Calculated properties

Sb at the Σ9 symmetric tilt boundary with GB plane (114) and tilt axis [1-10] in bcc Mo, one segregated atom for every 0.84 nm² of boundary; r2SCAN (remark: this method missed its lab check); min E_seg vs. substitutional solute in bulk Mo (E_seg < 0: segregation favored): -1.09 eV
Mg at the Mo(110)/TiN(111) coincidence interface with N-terminated TiN, solute on the most open Mo site, one per 0.98 nm², 14:13 cell match, 0.8° rotation, TiN strain 0.2% and -2.7%; r2SCAN (remark: not checked against measurements; an idealized interface, with no sites tried inside the TiN); dopant or impurity segregation energy, bulk Mo substitutional site as zero (negative if trapped): -0.13 eV